At the r2SCAN meta-GGA level, ScSi on top of diamond(110) shows an interfacial energy of 3.36 J m⁻².
At the r2SCAN+rVV10 with HSE06 band edges level, NiGe(101) on top of TeO2(110) (remark: this method failed a lab check: a barrier's change between two metals on one substrate) shows a φBn of 2.12 eV and a φBp of 2.01 eV.
At the r2SCAN meta-GGA level, W3Al on a-Al2O3 (remark: a learned potential made the glass) shows a vacuum work function of the separated metal slab of 4.209 eV and a W_sep (unrelaxed) of 2.053 J m⁻².
According to r2SCAN+rVV10, Co(0001) on CaTiO3(001) (orthorhombic perovskite structure) has a film–substrate separation of 1.47 Å.
According to r2SCAN+rVV10, a Pd(111) coating on SnO2-ended BaSnO3(001) (remark: this method failed a lab check: a work of adhesion's change between two substrates) has a W_sep of 1.85 J m⁻², an adhesion energy Wad (capped at twice the metal's surface energy) of 1.85 J m⁻² and a Young–Dupré contact angle of 91 degrees.
At the r2SCAN+rVV10 level, Fm-3m ThN(111) on P3221 SiO2(10-10) shows a d_min (film–substrate) of 2.34 Å.
At the r2SCAN+rVV10 with HSE06 band edges level, Y(0001) on SiC(110) (zinc blende structure) shows a φBn of 0.75 eV.
At the r2SCAN+rVV10 level, the NiGe(101)/TiO2(101) (I4_1/amd) interface shows a d_min (film–substrate) of 1.88 Å and an interfacial dipole shift of -0.46 eV.
At the r2SCAN meta-GGA level, ReO3 on top of AlGaN2(000-1) shows an interfacial energy of -3.30 J m⁻².
At the r2SCAN with HSE06 band edges level, Ir on top of In2AsP(110) (remark: this method failed a lab check: a barrier's change between two contacts on one III–V crystal; this method failed a lab check: a barrier's change between two nitrides or other such compounds on Si or Ge) shows a φBn of -0.27 eV and a φBp of 1.02 eV.
According to r2SCAN+rVV10, Pm-3m NbO(100) on P63/mmc Tc(10-10) has a W_sep of 4.51 J m⁻², a d_min (film–substrate) of 2.43 Å and a contact potential difference Φ(film) − Φ(substrate) of -1.44 eV.
At the r2SCAN with HSE06 band edges level, Ti5Si3 on top of Si(110) (remark: this method failed its lab check) shows a φBn of 0.32 eV and a φBp of 0.80 eV.